First-principles data

hydroxylated (101) face of α-cristobalite SiO₂ with 4.9 OH nm⁻² present as single silanols, band of the Hf-Cl stretch of Cl bonded to Hf (one mode per cell) at the reacting site after the step La-O-H* + HfCl4 → La-O-HfCl3* + HCl (earlier: LaCp3 binds at O-H and loses Cp as CpH, then H2O replaces the grafted group's Cp with OH, releasing CpH (twice)), cell area 1.6 nm²; rev-vdW-DF2 (remark: such values missed their lab check in r2SCAN+rVV10; the product may have lower forms; less sure, as it couples to atoms that were held); harmonic frequency 351 cm-1